Compound	Space group	System	Functional	Remark	Result
T-yttrium tantalate	-	Ta interstitial (Ta_i)	DD-RSH-CAM	further charges may be stable	transition level (4+/5+) above Ev 3.61 eV; transition level (4+/5+) below Ec 3.76 eV; transition level (3+/4+) above Ev 3.81 eV; transition level (3+/4+) below Ec 3.55 eV; transition level (+/3+) above Ev 4.69 eV; transition level (+/3+) below Ec 2.68 eV
(10-14)-oriented calcite-type zinc carbonate surface	-	outermost layer O, subsurface ZnCO, from the bulk band edges	DFT (r2SCAN)	-	conduction band minimum below the vacuum level 2.93 eV
(20-1)-oriented Cu2InGaTe2Se2 surface	C2, no. 5	outermost layer Te, subsurface CuGa and, on the other side, outermost layer CuInSe2, subsurface Te	r2SCAN+rVV10	-	γ_avg 0.47 J/m2; tensile surface stress averaged over both faces and all in-plane directions 0.3 N/m
Cu2O (cuprous oxide)	Pn-3m, no. 224	Mg at the Cu position (Mg_Cu)	hybrid DFT (HSE06)	-	net magnetic moment of the defect with charge +1 0 μ_B; net magnetic moment of the defect with charge 0 1 μ_B